DFT results

formula & symmetry & theory & result \\
\hline
Ba2Mg5Ga3 & Ibam & DFT (r2SCAN) & electrons per atom (filled shells, Ba 5p) 6.0; band centre from the Fermi level (filled shells, Ba 5p) -13.62 eV; electrons per atom (filled shells, Ga 4s) 1.7; band centre from the Fermi level (filled shells, Ga 4s) -5.81 eV; electrons per atom (filled shells, Ga 4p) 3.5; band centre from the Fermi level (filled shells, Ga 4p) -1.36 eV \\
C3H6AuIN2S & P21/c & r2SCAN+rVV10 & electron mass (at 19° from [101]) 2.0 m_e; electron mass (along b) 2.5 m_e; electron mass (at 4° from [10−1]) 6.7 m_e \\